Computed values

LaYInZn (space group #216); DFT (LDA); atomic volume 25.0 Å³/atom
OsSi2 (space group Fm-3m); OFR2; atomic volume 15.3 Å³/atom